Simulation summary

tetragonal Bi₂BAlO₆ (space group P4/mmm) by DFT-PBE => hole eff. mass (directional harmonic avg.) 1.185 m₀
Cu2O (space group Pn-3m), -1.2% biaxial strain in the (001) plane by DFT-r2SCAN => hole eff. mass (directional harmonic avg.) 0.451 m₀, strain energy per atom 0.808 meV/atom, average in-plane stress (tensile positive) -0.691 GPa; vs experiment: unstrained Cu2O (Pn-3m): hole mass 0.7 m_e
BiScSTe2 (space group R3m) by PW91 => hole eff. mass (directional harmonic avg.) 0.129 m₀
rhombohedral ordered Ge₁.₅Si₁.₅N₄ (space group R3), (101̄0) in-plane biaxial strain of +2% by DFT-PBEsol (remark: doubtful) => hole eff. mass (directional harmonic avg.) 1.248 m₀, strain energy per atom 11.27 meV/atom